Experiment gives GaN (hexagonal, P63mc) a hole mass of 0.8 m_e (300 K).
Task: estimate the r2SCAN result for zinc-blende GaN (F$\bar{4}$3m).
Answer: directional harmonic mean hole mass ⟨1/m$_h$*⟩⁻¹ 0.380 m_e